Q: What does rev-vdW-DF2 give for the loss of one Br atom from adsorbed MoO2Br2 to the Mo(110) surface, leaving MoO2Br* and Br*, at a NH precoverage of 7.1 per nm² (1.12 nm² cell) (remark: this method missed its lab check on clean surfaces' barriers; the layer rearranges into a higher form than its reference, and a lower one may exist; the layer has a lower arrangement that the search missed; the search may have missed a lower arrangement of the layer)?
A: The E_TS − E_IS, with the adsorbed reactant as initial state is 0.57 eV.

Q: What does optB88-vdW//rev-vdW-DF2 give for the reaction Ru(dmbd)(CO)3* → Ru(dmbd)(CO)2* + CO* on Ru(0001) precovered with 7.5 H per nm² (1.59 nm² cell, dmbd: 2,3-dimethylbutadiene) (remark: the same calculation in rev-vdW-DF2 missed its lab check on clean surfaces' barriers; a ligand is bound by another atom than usual)?
A: The E_TS − E_IS, with the adsorbed reactant as initial state is 0.18 eV.